Simulation summary

When the (100) surface plane of AlGaInAs3 (space group Imm2, No. 44) (8.2 Å thick) is calculated with HSE06@PBE, the E_vac − E_CBM is 3.75 eV.
When a sheet of Ge4H is calculated with BLYP, the E_vac − E_CBM is 3.73 eV.
We ran r²SCAN on W substituting for Ta in Al2TaNbO8 (space group Pnc2) (1 in 4) and found that its total magnetization of the cell is 1 μB.
We ran LDA on a neutral vacancy on the manganese sublattice (VMn) in Mn2SrP2 (space group P-3m1, No. 164) (30-atom supercell, referenced to the pure elements) (remark: doubtful: it includes the strain energy of another functional's geometry) and found that its defect formation energy is 1.45 eV.
We ran r²SCAN on MnFe (space group Pm-3m, No. 221) and found that its unit cell dimension a is 2.989 Å, its ρ is 6.892 g/cm³, its mean nearest-neighbour distance is 2.588 Å and its closest atom–atom distance is 2.588 Å.
When In2GaAlSb4 (space group P1) is calculated with GGA-PBEsol, the unit cell dimension a is 4.475 Å, the lattice constant b is 7.753 Å, the unit-cell parameter c is 7.763 Å, the ρ is 5.317 g/cm³, the mean nearest-neighbour distance is 2.699 Å and the avg. distance from Ga to its 4 NNs is 2.690 Å.
We ran MACE-MPA-0+D3(BJ) (machine-learned potential) on Cs3BrI2 (space group Cmmm, No. 65) and found that its formation enthalpy is -1.89 eV per atom.
We ran optB88-vdW on Mo3B (space group Cmcm, No. 63) and found that its density of electronic states g(E) within roughly 0.4 eV on either side of the Fermi level is 0.668 states/eV per atom.
When a neutral vacancy on the iridium sublattice (VIr) in IrTiO4 (space group Cmmm, No. 65) (periodic cell with 24 atoms) is calculated with GGA-PBEsol, the density of electronic states g(E) within roughly 0.4 eV on either side of the Fermi level is 0.514 states/eV per atom.
We ran GFN1-xTB (tight binding) on GaAl2PAs2 (space group Imm2, No. 44) and found that its alloy formation enthalpy from the Imm2 parent compounds Ga3PAs2 and Al3PAs2 is -32.09 meV/atom.
We ran LDA on a sheet of V2CO2 (space group I-4m2) (2 layers) and found that its workfunction is 5.80 eV.
We ran GGA-PBEsol on CrTiO4 (space group Pmn21, No. 31) and found that its unit cell dimension a is 2.910 Å, its lattice constant b is 9.230 Å, its unit-cell parameter c is 4.777 Å, its ρ is 4.240 g/cm³, its mean nearest-neighbour distance is 1.880 Å and its closest atom–atom distance is 1.832 Å.
We ran GGA-PBE on a neutral N interstitial in In2GaAlN4 (space group I-4) (32-atom cell, from the pure elements) and found that its defect formation energy is 4.17 eV.
When substitutional phosphorus on the sulfur site (PS) (site 2 of 5) in Sn2TiS5Se (space group P3m1, No. 156) (substitution level 1/20) is calculated with PBE+D3(BJ), the unit cell dimension a is 3.594 Å, the unit-cell parameter c is 17.38 Å, the average distance from the dopant site to its 3 nearest neighbors is 2.590 Å and the relative variation of the volume per atom is -0.363 %.
We ran GGA-PBE on the (11-20) surface plane of Si3Ge2Sn (space group P3m1, No. 156) (film thickness: 6.1 Å, termination: H) and found that its nucleus-to-nucleus film thickness excluding hydrogen atoms is 4.377 Å and its d_min (non-H atoms only) is 2.371 Å.
When the (100) surface plane of barium carbonate (space group C2/m, No. 12) (10.1 Å thick) is calculated with GGA-PBEsol, the E_vac − E_CBM is 1.39 eV.
When Ru2TiGeO8 (space group Immm, No. 71) is calculated with GGA-PBE, the avg. distance from Ge to its 6 NNs is 1.947 Å.
When the (100) surface plane of NiZrSi2 (space group Pmn21, No. 31) (7.7 Å thick) is calculated with GGA-PBEsol, the density of electronic states g(E) within roughly 0.2 eV on either side of the Fermi level is 0.342 states/eV per atom.
We ran GGA-PBEsol on the (11-20) surface plane of Cd5S4Se (space group R3m, No. 160) (6.2 Å thick) and found that its E_vac − E_CBM is 4.13 eV.
When a neutral vacancy on the aluminum sublattice (VAl) (next to 11 Al, 2 Cu and 2 Pt) in Al8Cu3Pt (space group C222, No. 21) (36-atom supercell, referenced to the pure elements) is calculated with GGA-PBEsol, the defect formation energy is 1.62 eV.
We ran GGA-PBE on WMoGe2Si2 (space group P4mm) and found that its cell volume per atom is 14.5 Å³ per atom.
We ran GFN1-xTB (tight binding) on Ga substituting for Si (next to 4 Si) in Si3C (space group P-4m2) (under +1.2% of biaxial strain in the (001) plane, 1 in 24) and found that its density of electronic states g(E) within roughly 0.4 eV on either side of the Fermi level is 0.227 states/eV per atom.
When substitutional copper on the nickel site (CuNi) (next to 4 Mn and 8 Ni) in Ni5PtMn2 (space group P4/mmm, No. 123) (10% Cu-doped) is calculated with r²SCAN, the unit cell dimension a is 3.664 Å, the unit-cell parameter c is 7.134 Å, the average distance from the dopant site to its 12 nearest neighbors is 2.538 Å and the relative variation of the volume per atom is 0.647 %.
When substitutional sulfur on the nitrogen site (SN) in Zr2N (space group P42/mnm, No. 136) (substitution level 1/8) is calculated with GGA-PBEsol, the density of electronic states g(E) within roughly 0.4 eV on either side of the Fermi level is 0.495 states/eV per atom.